With r²SCAN, we obtain for GaN (gallium nitride) in P4$_2$/mnm, no. 136 (at 4 GPa) a calculated band gap of 2.43 eV. Experiment gives GaN (P63mc) at ambient pressure a band gap of 3.39 eV (300 K). Calculations on NaGeAs in R3m with LDA yield a lowest optical phonon at the zone centre (negative if imaginary) of 105.9 cm⁻¹. Calculations on beta-magnesium silver antimonide with rMS-RPBEl yield a density of states within about 0.2 eV of the Fermi level of 0.131 states/eV per atom. Calculations on BaIn$_2$SnO$_6$ in R3, no. 146 with PBEsol yield a bulk modulus of 132 GPa.